Simulation summary

rhombohedral SrCaIn2Br6 in R3, no. 146 was studied in r2SCAN+rVV10, where its first-neighbor distance r(Ca–Br) equals 2.86 Å, its first-neighbor distance r(Sr–Br) equals 2.99 Å and its first-neighbor distance r(In–Br) equals 3.29 Å.

cubic MoCo2Zn in Fm-3m, no. 225 was studied in r2SCAN meta-GGA, where its first-neighbor distance r(Co–Zn) equals 2.52 Å and its first-neighbor distance r(Mo–Co) equals 2.52 Å.

Within r2SCAN+U, NaSr2UF8 in I4/mmm is found to have a first-neighbor distance r(U–F) of 2.43 Å, a first-neighbor distance r(Sr–F) of 2.49 Å and a first-neighbor distance r(Na–F) of 2.51 Å.

monoclinic TlGeAsTe3 in P2_1/m, no. 11 was studied in r2SCAN+rVV10, where its first-neighbor distance r(Ge–Te) equals 2.74 Å, its first-neighbor distance r(As–Te) equals 2.75 Å and its first-neighbor distance r(Tl–Ge) equals 3.25 Å.

Within r2SCAN+U, Mn6(PO4)4·H2O in Cc is found to have a first-neighbor distance r(H–O) of 0.97 Å, a first-neighbor distance r(P–O) of 1.53 Å and a first-neighbor distance r(Mn–O) of 2.06 Å.

FeNiPt2 in P4/mmm was studied in r2SCAN meta-GGA, where its first-neighbor distance r(Fe–Pt) equals 2.65 Å and its first-neighbor distance r(Ni–Pt) equals 2.65 Å.

Within r2SCAN+rVV10, cubic Y4TeSe3 in Pm-3m, no. 221 is found to have a first-neighbor distance r(Y–Se) of 2.93 Å and a first-neighbor distance r(Y–Te) of 2.93 Å.

Within r2SCAN meta-GGA, Y2CuAl7 in P4mm is found to have a first-neighbor distance r(Cu–Al) of 2.33 Å, a nearest-neighbour spacing d(Al–Al) of 2.48 Å and a first-neighbor distance r(Y–Al) of 3.11 Å.

Within r2SCAN+rVV10, tetragonal Ba2NpS6 in P4_2/nmc, no. 137 is found to have a nearest-neighbour spacing d(S–S) of 2.07 Å, a first-neighbor distance r(Np–S) of 2.74 Å and a first-neighbor distance r(Ba–S) of 3.23 Å.

Within r2SCAN meta-GGA, Ba2Cu3Zn in Fmmm is found to have a nearest-neighbour spacing d(Cu–Cu) of 2.51 Å, a first-neighbor distance r(Cu–Zn) of 2.56 Å and a first-neighbor distance r(Ba–Cu) of 3.37 Å.

Within r2SCAN meta-GGA, triclinic Yb2NCl3 in P-1, no. 2 is found to have a nearest-neighbour spacing d(N–N) of 1.38 Å, a first-neighbor distance r(Yb–N) of 2.26 Å and a first-neighbor distance r(Yb–Cl) of 2.67 Å.

triclinic AuNp(PO4)2 in P-1, no. 2 was studied in r2SCAN+U, where its first-neighbor distance r(P–O) equals 1.50 Å, its first-neighbor distance r(Au–O) equals 2.00 Å and its first-neighbor distance r(Np–O) equals 2.14 Å.

Within r2SCAN+rVV10, tetragonal Fr4USe4 in I-42m, no. 121 is found to have a first-neighbor distance r(U–Se) of 2.69 Å and a first-neighbor distance r(Fr–Se) of 3.67 Å.

Within r2SCAN+rVV10, rhombohedral K2YGaBr6 in R3, no. 146 is found to have a first-neighbor distance r(Y–Br) of 2.78 Å, a first-neighbor distance r(Ga–Br) of 3.00 Å and a first-neighbor distance r(K–Br) of 3.24 Å.

Within r2SCAN+rVV10, Rb3PaU2Te6 in C2/m is found to have a first-neighbor distance r(Pa–Te) of 3.15 Å, a first-neighbor distance r(U–Te) of 3.17 Å and a first-neighbor distance r(Rb–Te) of 3.60 Å.

Eu2H2ICl in P4mm was studied in r2SCAN meta-GGA, where its first-neighbor distance r(Eu–H) equals 2.38 Å, its first-neighbor distance r(Eu–Cl) equals 3.02 Å and its first-neighbor distance r(Eu–I) equals 3.36 Å.